crystal & symmetry & case & method & remark & mean bond-length relaxation (d_relaxed − d_ideal)/d_ideal from the ideal cut [%] & max. NW cross-sectional width (nucleus to nucleus) [angstrom] \\
\hline
Ru2Al3 & I4/mmm & free-standing 1.21 nm diameter [110] nanowire, 37 atoms per repeat, as Al22Ru15 & DFT (r2SCAN) & magnetic here, unlike the bulk, perhaps spuriously & -1.3 & 11.7 \\